Simulation summary

Compound  Space group  Case  Method  Remark  Result
Ag$_3$SbSe$_2$S$_2$  C2  self-trapped hole polaron  r²SCAN+rVV10  no self-trapped carrier was found  energy gain of the trapped state over the delocalized state 0.00 eV
CdCu₂GeSeS₃  Cm  electron self-trapping  r2SCAN  no self-trapped carrier was found  energy gain of the trapped state over the delocalized state 0.00 eV
GaAl$_3$N$_4$  Pmn2$_1$  self-trapped hole polaron  r2SCAN  no self-trapped carrier was found  energy gain of the trapped state over the delocalized state 0.00 eV
CdZn$_4$O$_5$  I-4m2  self-trapped electron polaron  r2SCAN  no self-trapped carrier was found  energy gain of the trapped state over the delocalized state 0.00 eV
Tb$_3$CuSnS$_7$  P6$_3$  self-trapped electron polaron  r2SCAN  -  energy gain of the trapped state over the delocalized state 0.28 eV; level position below the CBM 0.87 eV; lattice distortion energy 0.59 eV
Ba2MgC6O6N6  R-3  self-trapped hole  r2SCAN  -  energy gain of the trapped state over the delocalized state 0.55 eV; height of the level above the top of the valence band 1.52 eV; lattice distortion energy 0.97 eV; hopping barrier 0.06 eV
Ge$_8$Te$_7$Se  R3m  self-trapped electron polaron  r²SCAN+rVV10  no self-trapped carrier was found  energy gain of the trapped state over the delocalized state 0.00 eV
InAlSb$_2$  P-4m2  self-trapped hole polaron  r²SCAN+rVV10  no self-trapped carrier was found  energy gain of the trapped state over the delocalized state 0.00 eV